Compound & Space group & Functional & Result & measured \\
\hline
SrB2O4 & P63/mcm & r2SCAN+rVV10 & density 2.58 g/cm³; energy above competing phases 183 meV/atom; cohesive energy 6.46 eV/atom & - \\
HgCd2BeTe4 & Pmn21 & r2SCAN+rVV10 & density 6.32 g/cm³; energy above competing phases 16 meV/atom; cohesive energy 2.56 eV/atom & - \\
Nb3V3O8 & P21 & r2SCAN+U & density 5.89 g/cm³; energy above competing phases 49 meV/atom & - \\
BaLaScTaO6 & F-43m & DFT-r2SCAN & density 7.28 g/cm³; energy above competing phases 127 meV/atom; cohesive energy 6.91 eV/atom; states at Fermi level 0.34 per eV per atom & - \\
scheelite-type PbWO4 & - & DFT-r2SCAN & density 8.35 g/cm³; energy above competing phases -66 meV/atom; cohesive energy 5.75 eV/atom & density 8.2 g/cm³ (single crystal) \\
CaTm5MgS8 & P42/mmc & DFT-r2SCAN & density 6.07 g/cm³; energy above competing phases 18 meV/atom; states at Fermi level 0.17 per eV per atom & - \\
TiNiPb & P-4m2 & DFT-PBEsol & density 9.82 g/cm³; energy above competing phases 49 meV/atom & - \\
Pr2Ni2O7 & Fd-3m & DFT-r2SCAN & density 6.48 g/cm³; energy above competing phases 180 meV/atom & - \\
Hf2CN & I41/amd & DFT-r2SCAN & density 13.20 g/cm³; energy above competing phases -13 meV/atom; cohesive energy 7.85 eV/atom; states at Fermi level 0.20 per eV per atom & - \\
Ni4GaGe3 & Pmc21 & DFT-r2SCAN & density 8.20 g/cm³; energy above competing phases 20 meV/atom; cohesive energy 4.41 eV/atom; states at Fermi level 0.40 per eV per atom & - \\
Sc5Pt2Au3PbSn2Bi2 & P63mc & DFT-HSE06 & density 10.47 g/cm³; energy above competing phases 137 meV/atom & - \\
LiBiTe2 & I41/amd & r2SCAN+rVV10 & density 6.61 g/cm³; energy above competing phases 47 meV/atom; cohesive energy 2.86 eV/atom & - \\
NbCuSi & Pnma & DFT-r2SCAN & density 7.33 g/cm³; energy above competing phases 23 meV/atom; cohesive energy 5.50 eV/atom; states at Fermi level 0.11 per eV per atom & - \\
Ta2ZnC & P63/mmc & DFT-PBEsol & density 13.01 g/cm³; energy above competing phases 68 meV/atom; states at Fermi level 0.27 per eV per atom & - \\
Sr6ZrO8 & Fm-3m & DFT-r2SCAN & density 4.74 g/cm³; energy above competing phases 19 meV/atom; cohesive energy 5.76 eV/atom & - \\
V2W2O11 & P-1 & DFT-r2SCAN & density 5.51 g/cm³; energy above competing phases 21 meV/atom; cohesive energy 6.14 eV/atom & - \\
Hg2SiTe4 & I-42m & r2SCAN+rVV10 & density 6.65 g/cm³; energy above competing phases 18 meV/atom; cohesive energy 2.46 eV/atom & - \\
SnGe3Se4 & R3m & r2SCAN+rVV10 & density 5.63 g/cm³; energy above competing phases 63 meV/atom; cohesive energy 3.55 eV/atom & - \\
Zr7TiNi4 & Imma & DFT-PBEsol & density 7.30 g/cm³; energy above competing phases 81 meV/atom; states at Fermi level 1.36 per eV per atom & - \\
Ba2Pb & P63/mmc & DFT-HSE06 & density 6.15 g/cm³; energy above competing phases 45 meV/atom & - \\
Be2Mn2Al3Rh5Se16 & P2/m & DFT-r2SCAN & density 5.86 g/cm³; energy above competing phases 27 meV/atom; cohesive energy 4.05 eV/atom & - \\
Ti(TeO3)2 & P21/c & r2SCAN+rVV10 & density 4.52 g/cm³; energy above competing phases 48 meV/atom; cohesive energy 4.83 eV/atom & - \\
Ba2CuO3 & Immm & r2SCAN+U & density 6.27 g/cm³; energy above competing phases -24 meV/atom & - \\
Ba3GaN3 & P63/m & DFT-r2SCAN & density 5.42 g/cm³; energy above competing phases -11 meV/atom; cohesive energy 4.02 eV/atom & - \\